Q: What does DFT-PBEsol give for Ti45Al30N25 as a non-crystalline solid (quenched from the melt) (remark: a learned potential made the glass)?
A: The shortest distance from N to the nearest N is 2.50 Å, the shortest distance from N to the nearest Al is 1.90 Å, the shortest distance from N to the nearest Ti is 1.89 Å, the shortest distance from Al to the nearest Al is 2.45 Å, the shortest distance from Al to the nearest Ti is 2.49 Å and the shortest distance from Ti to the nearest Ti is 2.54 Å.

Task: estimate the r2SCAN+rVV10//rev-vdW-DF2 result for I atom transfer from adsorbed SiFI3 to the Si-terminated Mo5Si3(110) surface, leaving SiFI2* (remark: not checked against measurements).
Answer: reaction energy (each species adsorbed separately) -2.01 eV

Q: What does DFT-r2SCAN give for selenium on a lattice site complexed with tin on a lattice site in elemental silicon (Si) (ground-state structure at each charge state q)?
A: The relaxation volume (charge 0) is 15.0 Å³, the slope of the formation energy with tensile biaxial strain in the (001) plane (charge 0) is -115 meV/%, the slope of the formation energy with tensile strain under uniaxial stress along [110] (charge 0, minimum over orientations) is -71 meV/% and the slope of the formation energy with tensile strain under uniaxial stress along [110] (charge 0, maximum over orientations) is -37 meV/%.

Task: estimate the DFT-HSE06 result for an N vacancy near the interface of SiO2 on the polar faces of Al0.25Ga0.75N (0.7 Å into the Al0.25Ga0.75N from interface 2, the N face, (000-1), of Al0.25Ga0.75N against SiO2, at a site bonded to 1 Al + 2 Ga + 1 Si) (remark: one site in one model; the defect moves or rebonds away from this site; includes a wider rearrangement of the stack; its rebonding leaves an atom further out short of a bond; this method missed its lab check).
Answer: effective correlation energy U (charge +2) -1.47 eV and effective correlation energy U (charge +1) 3.06 eV

Q: What does ωB97M-V//r2SCAN+rVV10 give for the reaction NH3(g) → NH2* + H* (dissociative adsorption; NH2 goes to the Sc atom and H to the N atom) at two bonded surface atoms (bare Sc and bare N) on clean (10-10)-oriented GaN surface (surface supercell of 1.32 nm²) (remark: not checked against measurements)?
A: The adsorption energy before reaction (negative if bound) is -1.60 eV and the reaction energy (from the separated reactants to the product) is -2.01 eV.

Task: estimate the DFT-r2SCAN result for TiO2 in P42/mnm (rutile-type structure, in tension along [110], other stresses relaxed) (remark: past the first instability in r2SCAN).
Answer: distance between the Ti-O neighbours that the load stretches most (at 1% tensile strain) 2.002 Å, distance between the Ti-O neighbours that the load stretches most (at 2.5% tensile strain) 2.036 Å, distance between the Ti-O neighbours that the load stretches most (at 5% tensile strain) 2.098 Å, distance between the Ti-O neighbours that the load stretches most (at 7.5% tensile strain) 2.166 Å, distance between the Ti-O neighbours that the load stretches most (at 10% tensile strain) 2.240 Å and distance between the Ti-O neighbours that the load stretches most (at 12.5% tensile strain) 2.320 Å

Q: What does transition-state theory on r2SCAN+rVV10 give for a single In adatom at a B step (with a triangular microfacet) of Ir(111) (remark: this method missed its lab check on barriers; the program warned about an electronic state)?
A: The rate per path of hopping on the terrace (25 °C) is 5e+10 s⁻¹.

Q: What does harmonic transition-state theory on rev-vdW-DF2 give for the reaction SiN(CH3)2* → N(CH3)2* + Si* on Ru/Si-terminated CsCl-type RuSi(110) precovered with 14.4 Si per nm² (A = 0.97 nm²) (remark: this method missed its lab check on clean surfaces' barriers; the surface itself rearranges; an adsorbed state may be short-lived)?
A: The log10 of the backward rate constant in s⁻¹ (300 °C, per site at unit coverages) is 5.2.

Q: What does rev-vdW-DF2 give for Ru(CO)5/RuAl(100) (Al-terminated, Al precoverage 14.9 nm⁻²) (A = 1.61 nm²) (remark: this method missed its lab check on clean surfaces; an adsorbed state may be short-lived; the layer is metastable)?
A: The adsorption energy (negative if bound) is -2.40 eV and the change in adsorption energy from the clean surface (positive if weaker) is -0.22 eV.

Q: What does rev-vdW-DF2 give for H2O(ads) → OH(ads) + H(ads) on Ru(0001) at a CO precoverage of 9.8 nm⁻² (A = 1.02 nm²) (remark: this method missed its lab check on clean surfaces' barriers; any barrier to entering the layer is left out)?
A: The energy of the transition state relative to the gas-phase reactant is 0.28 eV.

Q: What does DFT (LDA) give for PtSSe on ZrS2 with the S plane at the interface (S-Pt-Se upward), sliding from AbC AbC to AbC BcA stacking (site order bottom to top, uppercase = anion, coherently strained layers) (remark: not checked against measurements; the LDA lacks long-range dispersion)?
A: The interlayer binding energy (in AbC AbC stacking) is 15.41 meV/Å².

Task: estimate the r2SCAN+rVV10 result for a single Cl adatom on bare CoSi2(111), ending in a Si-Co-Si trilayer (remark: this method missed its lab check on barriers).
Answer: hopping diffusion barrier in the easiest direction 0.299 eV